First-principles data

r2SCAN+rVV10 predicts that a Zn atom (bonded to 2 O of the surface) of the adsorbed product of the step O-H* + O-ZnEt* → (O)2Zn* + C2H6 (earlier: ZnEt2 binds at O-H and loses Et as C2H6) on hydroxylated monoclinic HfO2(-111), with 2.3 terminal OH and 2.3 bridging OH per nm² (coverage 0.76 per nm²) (remark: the product may have lower forms) has a shortest Zn–O bond length to the surface of 1.75 Å, a longest Zn–O bond length to the surface of 1.79 Å and a height above the topmost non-hydrogen atom of the adsorbate-free surface of 0.2 Å.